Computed values

HSE06-D3(BJ)//r2SCAN+rVV10 gives the reaction O-H* + Mo(MeCp)(CO)2(NO) → O-Mo(CO)2(NO)* + MeCpH (Mo(MeCp)(CO)2(NO) = dicarbonyl(methylcyclopentadienyl)(nitrosyl)molybdenum) on β-Si3N4(0001) with mixed OH/NH termination (6.0 and 6.0 groups per nm², respectively) (1.50 nm² surface unit cell) (remark: not checked against measurements; the slab has a lower form) a reaction energy (from the separated reactants to the separated products) of 0.78 eV.
rev-vdW-DF2 predicts that CH3NHCH2(ads) → CH3NHCH(ads) + H(ads) on the Ru(0001) surface (remark: not checked against measurements) has a reaction energy (each species adsorbed separately) of -0.23 eV.
rev-vdW-DF2 predicts that the Al(CH3)BrCl* → Al(CH3)Br* + Cl* step on the Al-terminated γ-TiAl(110) slab (remark: this method puts whole depositions too far uphill) has a reaction energy (each species adsorbed separately) of 0.17 eV.
optB88-vdW//rev-vdW-DF2 predicts that the reaction SiI2* → SiI* + I* on Si-terminated MnP-type RhSi(011) (axes b < a < c) (remark: not checked against measurements) has a reaction energy (each species adsorbed separately) of 0.04 eV.
optB88-vdW//rev-vdW-DF2 gives CH3O(ads) → CH3(ads) + O(ads) on the Mo(111) surface (remark: not checked against measurements) a reaction energy (each species adsorbed separately) of -0.97 eV.
optB88-vdW//rev-vdW-DF2 gives surface decomposition of SiHBr2* to SiBr2* + H* on the Si termination of TaSi2(10-12) (remark: not checked against measurements) a reaction energy (each species adsorbed separately) of -0.11 eV.
r2SCAN+rVV10 gives the etch step *NbO + *Cl → NbOCl(g) (the Nb is an adatom, and takes Cl from the terrace) on Nb(110) with a terrace Cl density of 4.9 per nm² (surface unit cell of 1.23 nm²) (remark: not checked against measurements; the open-shell product is less sure) a reaction energy (to the separated products) of 5.60 eV and a desorption energy of the gaseous product of 5.74 eV.
rev-vdW-DF2//r2SCAN+rVV10 gives the reaction Ru(tmm)(CO)3 → Ru(tmm)(CO)2* + CO (Ru(tmm)(CO)3 = tricarbonyl(trimethylenemethane)ruthenium) on (2×1)-reconstructed Si0.5Ge0.5(100) with each dimer atom capped by one H (1.22 nm² surface unit cell) (remark: not checked against measurements; one random arrangement of the alloy) a reaction energy (from the separated reactants to the adsorbed products) of 0.42 eV, a reaction energy (from the separated reactants to the separated products) of 0.56 eV and a desorption energy of the gaseous product of 0.14 eV.
optB88-vdW//r2SCAN+rVV10 gives the reaction Ru(tmm)(CO)3 → Ru(tmm)(CO)2* + CO* (Ru(tmm)(CO)3 = tricarbonyl(trimethylenemethane)ruthenium) at a full inhibitor layer of (dimethylamino)trimethylsilane (bound by SiMe3(NMe2) → SiC3H9* + C2H6N*; 1.3 per nm²) on bare C54 TiSi2(001) surface (1.57 nm² surface unit cell) (remark: not checked against measurements; the inhibitors move aside, over an unknown barrier; the slab has a lower form) a reaction energy (from the separated reactants to the adsorbed products) of -0.99 eV.
optB88-vdW//rev-vdW-DF2 gives the reaction Rh(cyclo[CH2CH2CHCHCH2CHCHCH])(Cp)* → Rh(Cp)* + cyclo[CH2CH2CHCHCH2CHCHCH]* on Rh(111) (remark: this method puts whole depositions too far uphill; a bond is so stretched that an adsorbate may be little more than its pieces) a reaction energy (each species adsorbed separately) of -0.29 eV.
RPBE//rev-vdW-DF2 gives the reaction CH3CH2CHC* → CH3CHCHC* + H* on Ir(111) (remark: not checked against measurements) a reaction energy (each species adsorbed separately) of 0.26 eV.
RPBE//rev-vdW-DF2 gives AlH2Cl(a) → AlH2(a) + Cl(a) on NiAl(110)-Al/Ni (remark: this method puts whole depositions too far uphill) a reaction energy (each species adsorbed separately) of 0.68 eV.
rev-vdW-DF2//r2SCAN+rVV10 predicts that the reaction Sb (second layer) + Si (top layer) → Sb (top layer) + Si (second layer) (direct exchange between the top two layers; the two bonded atoms swap places directly, with no adatom or vacancy to help) on clean strained Si(001)-(2×1), ε∥ = +3.0% (surface cell area 2.51 nm²) (remark: not checked against measurements; a bare dimer is flat rather than buckled in some state; its electronic state is in doubt; on this stretched face a flat dimer may be lower) has a reaction energy of -0.80 eV.
RPBE//rev-vdW-DF2 gives the surface reaction CH3NC(CH3)NCH2* + O* ⟶ CH3NC(CH3)NCH* + OH* on the Co(0001) slab (remark: not checked against measurements) a reaction energy (each species adsorbed separately) of 0.11 eV.
rev-vdW-DF2 predicts that the reaction SiCl2I* → SiCl2* + I* on Ni/Si-terminated NiSi(111) (remark: not checked against measurements) has a reaction energy (each species adsorbed separately) of -0.62 eV.
optB88-vdW//rev-vdW-DF2 predicts that the reaction CH4* → CH3* + H* on Al-terminated θ-CuAl2(001) precovered with 4.1 CH3 per nm² (1.46 nm² surface supercell) (remark: not checked against measurements; the surface itself rearranges) has a reaction energy (each species adsorbed separately) of 0.14 eV.
optB88-vdW//r2SCAN+rVV10 gives the reaction BuNH2 → C4H10N* + H* (by N-H scission; BuNH2 = butylamine) on clean Cu(111) (0.88 nm² surface unit cell) (remark: not checked against measurements) a reaction energy (from the separated reactants to the adsorbed products, with the surface annealed) of -0.41 eV.
r2SCAN+rVV10//rev-vdW-DF2 predicts that the reaction Ti(CH3CH(CH3)O)N* → TiN* + CH3CH(CH3)O* on N/Ti-terminated TiN(100) (remark: this method puts whole depositions too far uphill) has a reaction energy (each species adsorbed separately) of 1.30 eV.
optB88-vdW//r2SCAN+rVV10 gives the reaction Si-H* + TiI4 → Si-I* + TiHI3 on dimerized Si(100)-(2×1) surface saturated with one H atom per dimer atom (1.18 nm² surface unit cell) (remark: not checked against measurements) a reaction energy (from the separated reactants to the adsorbed products) of 0.12 eV, a reaction energy (from the separated reactants to the separated products) of 0.87 eV and a desorption energy of the gaseous product of 0.75 eV.
RPBE//rev-vdW-DF2 gives the reaction acac* → CH3C(O)CHC(CH2)O* + H* on Sc/Si-terminated ScSi(010) (axes c < a < b) (acac: acetylacetonate) (remark: not checked against measurements; the program warned about an electronic state) a reaction energy (each species adsorbed separately) of -0.55 eV.
ωB97M-V//r2SCAN+rVV10 predicts that the reaction O-H* + SiH3(NSi2H6) → O-SiH3* + disilazane on a-SiO2 slab with 4.1 surface OH per nm² (1.45 nm² surface unit cell) (remark: not checked against measurements; one patch of a glass that a learned potential made; the slab has a lower form) has a reaction energy (from the separated reactants to the adsorbed products) of -1.10 eV, a reaction energy (from the separated reactants to the separated products) of -0.48 eV and a desorption energy of the gaseous product of 0.62 eV.
rev-vdW-DF2//r2SCAN+rVV10 gives the reaction O-[C4H12NSi]* + Hf(NEtMe)4 → O-Hf(NEtMe)3* + [C4H12NSi]NEtMe (Hf(NEtMe)4 = tetrakis(ethylmethylamido)hafnium) at a full inhibitor layer of bis(dimethylamino)dimethylsilane (bound by SiMe2(NMe2)2 + H* → SiC4H12N* + C2H7N; 1.7 per nm²), less one molecule per cell, on a-HfO2 slab with 6.7 surface OH per nm² (1.19 nm² surface unit cell) (remark: not checked against measurements; one patch of a glass that a learned potential made) a reaction energy (from the separated reactants to the adsorbed products) of -0.33 eV and a reaction energy (from the separated reactants to the separated products) of -0.19 eV.
rev-vdW-DF2 gives dissociation of adsorbed WOF into WF* and O* on Si-terminated t-WSi2(112) (tetragonal) (remark: this method puts whole depositions too far uphill; the surface itself rearranges) a reaction energy (each species adsorbed separately) of 0.06 eV.
r2SCAN+rVV10 gives the reaction Ru(EtCp)2 → C14H17Ru* + H* (by C-H scission; Ru(EtCp)2 = bis(ethylcyclopentadienyl)ruthenium) at a full inhibitor layer of 3-hexyne (bound by hexyne → C6H9* + ½ H2; 3.4 per nm²) on clean W(110) (1.48 nm² surface unit cell) (remark: not checked against measurements) a reaction energy (from the separated reactants to the adsorbed products) of 0.64 eV.
HSE06-D3(BJ)//r2SCAN+rVV10 gives the ligand transfer F* + Al(CH3)3 → CH3* + AlF(CH3)2, which hands CH3 to a top Ca atom (originally bonded to 7 F) on CaF2(111) (1.52 nm² cell) (remark: not checked against measurements; the ligand ends on another atom) a reaction energy (from the separated reactants to the separated products) of 1.04 eV.
rev-vdW-DF2 gives surface decomposition of HN(CH3)2* to N(CH3)2* + H* on the Al termination of Al3Ti(110) (remark: not checked against measurements) a reaction energy (each species adsorbed separately) of -0.15 eV.
r2SCAN on r2SCAN+rVV10 geometries gives the reaction Si-CH3 + H2O → Si-OH + CH4 of one molecule with one Si-CH3 bond in hydrogenated amorphous silicon carbide (SiC:H) with 42% H (modelled as Si40C44H60) (at one 1.85 Å bond picked for a low transition state, with the attacked Si bonded to 4 C, and the leaving C to 3 H and 1 Si at angles of 105°, 111° and 116° to the bond) (remark: the same calculation in r2SCAN+rVV10 missed its lab check on reaction energies; the glass is a bond-switching model) a reaction energy (from the free gas and the empty glass, with the by-product removed to the gas, negative if favourable) of -1.47 eV.
r2SCAN+rVV10//rev-vdW-DF2 gives surface decomposition of SiI4* to SiI3* + I* on the Si termination of NbSi2(10-12) (remark: not checked against measurements) a reaction energy (each species adsorbed separately) of -1.73 eV.
RPBE//rev-vdW-DF2 gives the decomposition CH3Cl* → CH3* + Cl* over Si-terminated PtSi(011), indexed with b < a < c (remark: not checked against measurements) a reaction energy (each species adsorbed separately) of -2.67 eV.
r2SCAN on r2SCAN+rVV10 geometries gives the reaction P-O + HCl → P-Cl + H-O of one molecule with one P-O bond in phosphosilicate glass (PSG) with P:Si = 1:8 (Si32P4O74 model) (average of 3 typical bonds) (remark: the same calculation in r2SCAN+rVV10 missed its lab check on reaction energies; the glass is a bond-switching model) a reaction energy (from the free gas and the empty glass, negative if favourable) of 0.97 eV.
optB88-vdW//rev-vdW-DF2 predicts that the reaction CH3CO* → CH3C* + O* on Ru/Si-terminated CsCl-type RuSi(110) (remark: not checked against measurements) has a reaction energy (each species adsorbed separately) of -0.23 eV.
RPBE//rev-vdW-DF2 gives NH3* → NH2* + H* on Si-terminated HfSi(210) (b < c < a) (remark: not checked against measurements) a reaction energy (each species adsorbed separately) of 0.52 eV.